Computed values

We ran r2SCAN+rVV10 on CHF3 adsorbed on amorphous Al2O3 with 7.2 OH per nm² (coverage 0.90 per nm², intact) (remark: one small patch, and a learned potential made the glass; the surface is metastable, as it has a lower form) and found that its shortest bond from adsorbate F to surface Al is 2.25 Å, its largest change in C-F bond length on adsorption is 0.047 Å and its largest change in C-H bond length on adsorption is -0.002 Å.
When ClF3/RuAl(110), clean surface (coverage 1.00 per nm², reacted: split into Cl (on Al and Ru), F (on Al and Ru) and 2 × F (on Al), 3 Cl-F bonds opened) is calculated with vdW-DF2, the shortest bond from adsorbate F to surface Al is 1.75 Å.
We ran r2SCAN+rVV10 on the F adatom on AlN(0001) with 0.75 ML OH and 0.25 ML H2O (per top-layer Al atom) (adsorbate loading of 1.00 per nm²) (remark: the slab has an unscreened polarization field; the surface is metastable, as it has a lower form; a bond of the surface opens) and found that its shortest bond from adsorbate F to surface Al is 1.72 Å and its shortest hydrogen bond (O-H···F, from the surface's H to the acceptor) is 1.90 Å.
When SiMe3F adsorbed on bare NiAl(110) (undissociated, 1.08 molecules/nm²) is calculated with r2SCAN+rVV10, the shortest bond from adsorbate F to surface Al is 2.07 Å, the largest change in Si-F bond length on adsorption is 0.058 Å and the largest change in Si-C bond length on adsorption is -0.010 Å.
When atomic F/Al(111), clean surface (adsorbate loading of 0.91 per nm²) is calculated with rev-vdW-DF2, the shortest bond from adsorbate F to surface Al is 1.70 Å.
We ran rev-vdW-DF2 on HF* on Al-terminated θ-CuAl2(001) (remark: some starts fell apart, so it may be short-lived) and found that its shortest bond from adsorbate F to surface Al is 2.19 Å and its F-H bond length within the adsorbate is 0.99 Å.